Calculated properties

γ-indium monoselenide (R3m), nitrogen substitutional on selenium (N_Se), 3a site, 3-fold coordinated by In, average neighbour distance 2.65 Å, with elemental reservoirs / r²SCAN+rVV10 with HSE06 band edges (remark: not checked against measurements) / defect formation energy at mid-gap: 2.70 eV / defect charge state q (E_F at midgap): -1 e
As1 In4 P3 (P-43m), interstitial titanium atom (Ti_i), ordered structure, atoms exchanged with the bulk elements / rev-vdW-DF2 with HSE06 band edges (remark: a lower state may be missing; not checked against measurements) / defect formation energy at mid-gap: 1.07 eV / defect charge state q (E_F at midgap): 3 e
sapphire (alumina), calcium substitutional on aluminum (Ca_Al), using elemental reference phases for the atomic chemical potentials / rev-vdW-DF2 with HSE06 band edges (remark: not checked against measurements) / defect formation energy at mid-gap: 2.41 eV / defect charge state q (E_F at midgap): -1 e
monoclinic arsenic triselenide (P2_1/c), silicon substitutional on arsenic (Si_As), 4e site, 3 × Se at avg. 2.42 Å, all Δμ = 0 vs. the pure elements / hybrid DFT (HSE06) (remark: not checked against measurements) / defect formation energy at mid-gap: 0.13 eV / defect charge state q (E_F at midgap): 1 e / energy of formation for net charge +1 with the electron chemical potential at the VBM: -0.90 eV / energy of formation for net charge -1 with the electron chemical potential at the VBM: 1.62 eV
alpha-quartz silica (P3_221), selenium substitutional on oxygen (Se_O), using elemental reference phases for the atomic chemical potentials / hybrid DFT (HSE06) (remark: not checked against measurements) / defect formation energy at mid-gap: 5.04 eV / defect charge state q (E_F at midgap): 0.00 e / energy of formation for net charge +2 with the electron chemical potential at the VBM: 2.77 eV / energy of formation for net charge +1 with the electron chemical potential at the VBM: 2.92 eV / energy of formation for net charge 0 with the electron chemical potential at the VBM: 5.04 eV / energy of formation for net charge -2 with the electron chemical potential at the VBM: 20.36 eV
zinc-blende InAs (F-43m), Mn on In's site, with the pure elements as reservoirs / r²SCAN+rVV10 with HSE06 band edges (remark: not checked against measurements) / defect formation energy at mid-gap: 0.70 eV / defect charge state q (E_F at midgap): -1 e
zinc-blende aluminum phosphide (F-43m), interstitial chlorine atom (Cl_i), using elemental reference phases for the atomic chemical potentials / hybrid DFT (HSE06) (remark: a lower state may be missing; not checked against measurements) / defect formation energy at mid-gap: 1.83 eV / defect charge state q (E_F at midgap): 1 e / energy of formation for net charge +1 with the electron chemical potential at the VBM: 0.69 eV / energy of formation for net charge -1 with the electron chemical potential at the VBM: 3.70 eV
YAG (YAG), hafnium substitutional on yttrium (Hf_Y), using elemental reference phases for the atomic chemical potentials / rev-vdW-DF2 with HSE06 band edges (remark: not checked against measurements) / defect formation energy at mid-gap: 0.32 eV / defect charge state q (E_F at midgap): 1 e
fluorite ceria, gallium substitutional on cerium (Ga_Ce), using elemental reference phases for the atomic chemical potentials / r²SCAN with HSE06 band edges (remark: not checked against measurements) / defect formation energy at mid-gap: 8.22 eV / defect charge state q (E_F at midgap): -1 e
tetragonal barium titanate, sulfur substitutional on oxygen (S_O), Wyckoff site 1b, CN = 2 (Ti), d_avg = 2.05 Å, elemental reservoirs / r²SCAN with HSE06 band edges (remark: the perfect host is probably unstable at 0 K; not checked against measurements) / defect formation energy at mid-gap: 4.30 eV / defect charge state q (E_F at midgap): 0.00 e
3R-MoS2 (R3m), Ru on Mo's site, with the pure elements as reservoirs / hybrid DFT (HSE06) (remark: a hybrid suits this metal reservoir poorly; not checked against measurements) / defect formation energy at mid-gap: 2.77 eV / defect charge state q (E_F at midgap): 0.00 e / energy of formation for net charge +1 with the electron chemical potential at the VBM: 2.45 eV / energy of formation for net charge 0 with the electron chemical potential at the VBM: 2.77 eV
cubic GaAs, bromine atom occupying an arsenic lattice site, each chemical potential set to the energy per atom of the pure element / rev-vdW-DF2 with HSE06 band edges (remark: not checked against measurements) / defect formation energy at mid-gap: 1.21 eV / defect charge state q (E_F at midgap): 2 e
alpha-quartz germanium dioxide, ruthenium substitutional on germanium (Ru_Ge), using elemental reference phases for the atomic chemical potentials / hybrid DFT (HSE06) (remark: a hybrid suits this metal reservoir poorly; not checked against measurements) / defect formation energy at mid-gap: 4.40 eV / defect charge state q (E_F at midgap): 0.00 e / energy of formation for net charge +2 with the electron chemical potential at the VBM: 0.11 eV / energy of formation for net charge +1 with the electron chemical potential at the VBM: 1.61 eV / energy of formation for net charge 0 with the electron chemical potential at the VBM: 4.40 eV / energy of formation for net charge -1 with the electron chemical potential at the VBM: 9.24 eV
rutile titanium dioxide (P4_2/mnm), interstitial hydrogen atom (H_i), using elemental reference phases for the atomic chemical potentials / r²SCAN with HSE06 band edges (remark: not checked against measurements) / defect formation energy at mid-gap: -0.98 eV / defect charge state q (E_F at midgap): 1 e
wurtzite GaN (P63mc), Ag on Ga's site, with the pure elements as reservoirs / hybrid DFT (HSE06) (remark: not checked against measurements) / defect formation energy at mid-gap: 6.21 eV / defect charge state q (E_F at midgap): -1 e / energy of formation for net charge +1 with the electron chemical potential at the VBM: 5.90 eV / energy of formation for net charge 0 with the electron chemical potential at the VBM: 6.59 eV / energy of formation for net charge -1 with the electron chemical potential at the VBM: 7.82 eV / energy of formation for net charge -2 with the electron chemical potential at the VBM: 9.65 eV
2H-tungsten diselenide, interstitial phosphorus atom (P_i), using elemental reference phases for the atomic chemical potentials / hybrid DFT (HSE06) (remark: a lower state may be missing; not checked against measurements) / defect formation energy at mid-gap: 2.64 eV / defect charge state q (E_F at midgap): -1 e / energy of formation for net charge 0 with the electron chemical potential at the VBM: 3.02 eV / energy of formation for net charge -1 with the electron chemical potential at the VBM: 3.40 eV
ferroelectric LiNbO3 (R3c), Cl on O's site, with the pure elements as reservoirs / r²SCAN with HSE06 band edges (remark: not converged with the cell's size; not checked against measurements) / defect formation energy at mid-gap: 1.78 eV / defect charge state q (E_F at midgap): 1 e
polar orthorhombic zirconia, rhodium substitutional on zirconium (Rh_Zr), using elemental reference phases for the atomic chemical potentials / hybrid DFT (HSE06) (remark: a hybrid suits this metal reservoir poorly; not checked against measurements) / defect formation energy at mid-gap: 8.90 eV / defect charge state q (E_F at midgap): -1 e / energy of formation for net charge +2 with the electron chemical potential at the VBM: 8.12 eV / energy of formation for net charge +1 with the electron chemical potential at the VBM: 8.57 eV / energy of formation for net charge 0 with the electron chemical potential at the VBM: 9.76 eV / energy of formation for net charge -1 with the electron chemical potential at the VBM: 11.67 eV
cubic strontium titanate (Pm-3m), magnesium substitutional on titanium (Mg_Ti), using elemental reference phases for the atomic chemical potentials / r²SCAN with HSE06 band edges (remark: not checked against measurements) / defect formation energy at mid-gap: 4.10 eV / defect charge state q (E_F at midgap): -2 e
ordered In0.125Al0.875N (#8), Er on the In site, atomically ordered alloy, each species in equilibrium with its pure elemental phase / r²SCAN with HSE06 band edges (remark: the guest's 4f shell is frozen; not checked against measurements) / defect formation energy at mid-gap: -2.23 eV / defect charge state q (E_F at midgap): 0.00 e
hexagonal boron nitride, barium substitutional on boron (Ba_B), using elemental reference phases for the atomic chemical potentials / r²SCAN+rVV10 with HSE06 band edges (remark: not converged with the cell's size; not checked against measurements) / defect formation energy at mid-gap: 6.44 eV / defect charge state q (E_F at midgap): -1 e
3C-silicon carbide (F-43m), germanium substitutional on carbon (Ge_C), using elemental reference phases for the atomic chemical potentials / hybrid DFT (HSE06) (remark: not checked against measurements) / defect formation energy at mid-gap: 4.55 eV / defect charge state q (E_F at midgap): 0.00 e / energy of formation for net charge +2 with the electron chemical potential at the VBM: 4.11 eV / energy of formation for net charge +1 with the electron chemical potential at the VBM: 4.12 eV / energy of formation for net charge 0 with the electron chemical potential at the VBM: 4.55 eV
silicon carbodiimide nitride (Aea2), chlorine substitutional on nitrogen (Cl_N), Wyckoff site 8b, CN = 1 (C), d_avg = 1.21 Å, elemental reservoirs / rev-vdW-DF2 with HSE06 band edges (remark: not converged with the cell's size; not checked against measurements) / defect formation energy at mid-gap: 1.04 eV / defect charge state q (E_F at midgap): 0.00 e
ZnInGaO4 (R3m), B on Zn's site, with the pure elements as reservoirs / rev-vdW-DF2 with HSE06 band edges (remark: not checked against measurements) / defect formation energy at mid-gap: -2.13 eV / defect charge state q (E_F at midgap): 1 e